DFT results

* polar orthorhombic (Pca21) Hf0.5Zr0.5O2 with Sr on 3.12% of the cation sites and compensating vacancies on 1.56% of the O sites, (001) film at 0% biaxial strain, one quasi-random Zr16Hf15SrO63 cell, lowest unconstrained path found for polarization reversal in 32 formula units: DFT (r2SCAN) (remark: not checked against measurements) barrier height for polarization switching 35.5 meV per formula unit